Cs2AgNp3S8 (space group P1) by r2SCAN+rVV10 → hole mass 15° off the (010) normal 0.87 m_0, effective mass of holes at 2° to the a-axis 1.8 m_0
BiCdI (space group P2_1/m) by HSE06 → calculated smallest direct band-gap energy Eg,dir 1.36 eV, calculated SOC-corrected band gap 0.73 eV, calculated direct band gap with SOC 0.79 eV
RuIn3 (space group P42/mnm) by r2SCAN + spin-orbit coupling → VB spin splitting 0.00 meV, α (VB spin splitting) 0.00 eV Å, conduction-electron spin splitting 0.00 meV, spin-splitting parameter α of the conduction band 0.00 eV Å
Ni2AuSn2Sb2 (space group R-3m) by r2SCAN → Vzz(Ni) 0.29 ×10²¹ V/m², asymmetry parameter η of the Ni EFG tensor 0.00, modulus of the nickel nuclear quadrupole coupling e²Qq/h 1.12 MHz, Ni NQR frequency ν_NQR (highest line) 0.558 MHz, Vzz(Sn) 7.60 ×10²¹ V/m², asymmetry parameter η of the Sn EFG tensor 0.00